Computed values

Crystal & Space group & System & Functional & Remark & Computed energy band gap [eV] & observed \\
\hline
Cs4Cd4P2BiSb & P4mm & 1 + 1 superlattice & HSE06 & doubtful: differences from other cells or methods may come from unequal k-meshes, smearings or other settings & 0.33 & - \\
MnP-type PdSi & Pnma & - & HSE12 & - & 0.00 & band gap 0 eV (B31, a metal, no gap) \\